Pd solute at the Σ7(321)[-111] STGB of fcc Cu, substituting for Cu 1.1 Å from the boundary plane, one solute atom per 0.96 nm² by DFT-r2SCAN (remark: this method missed its lab check) -> segregation energy from a substitutional site in bulk Cu (negative if bound) -0.06 eV
Y at the coincidence interface between Cu(111) and bcc Ta(110), substituting on the most open Cu site, one solute atom per 0.78 nm², matched at 14:10 surface cells, rotated by 10.2°, Ta strained by 3.1% and -2.7% by DFT-r2SCAN (remark: not checked against measurements; an idealized interface, with no sites tried inside the Ta) -> segregation energy from a substitutional site in bulk Cu (negative if bound) -0.07 eV
Ti at the coincidence interface of Cu(111) with Ta-terminated rock-salt TaN(111), one solute atom per 0.72 nm², matched at 13:9 surface cells, rotated by 13.9°, TaN strained by -2.3% and -2.3% by DFT-r2SCAN (remark: not checked against measurements; an idealized interface, with no sites tried inside the TaN; the partner has distorted) -> segregation energy from a substitutional site in bulk Cu (negative if bound) (most stable site) -0.44 eV